Computed values

formula; space group; system; functional; remark; result
Sc3GaAl2N6; Pm; neutral N vacancy (site 6 of 6), 24-atom cell, from the pure elements; r²SCAN; -; E_form 3.9 eV
WMoS2Te2; P2/m; sheet, 1 layer; HSE06+D3; doubtful; electron affinity χ 3.0 eV
InGaSSe; Pmn21; (100) surface, 11.7 Å film; r²SCAN; -; ionization potential (IP) 5.8 eV
orthorhombic zirconium niobium molybdenum sulfide ZrNb2MoS8; Imm2; point defect V_{S}^{0} (site 4 of 4), 24-atom cell, from the pure elements; rVV10; -; E_form 2.3 eV